N on O's site with added H near the interface of amorphous HfO2 on amorphous In3GaZn2O8, 6.4 Å into the amorphous In3GaZn2O8 from interface 1 by TASK (remark: one site in one model; a metastable level in HSE06; the glass itself may hold the carrier; the passivant doesn't stay bonded at the defect; includes a wider rearrangement of the stack; the same calculation in HSE06 missed its lab check) → E(+3/+2) − E_V, with E_V of amorphous In3GaZn2O8 1.26 eV, E(+2/+1) − E_V, with E_V of amorphous In3GaZn2O8 0.43 eV
O vacancy near the amorphous Al2O3/amorphous In3GaZn2O8 interface, d_int = 0.4 Å (in a-Al2O3, from interface #2) by DFT-r2SCAN (remark: one site in one model; one charge is only metastable; a nearby site is lower; a lower state of another sort isn't counted; includes a wider rearrangement of the stack; a lower structure may be missing; the same calculation in HSE06 missed its lab check) → E(+2/+1) − E_V, with E_V of amorphous In3GaZn2O8 2.43 eV, E(+2/0) − E_V, with E_V of amorphous In3GaZn2O8 1.82 eV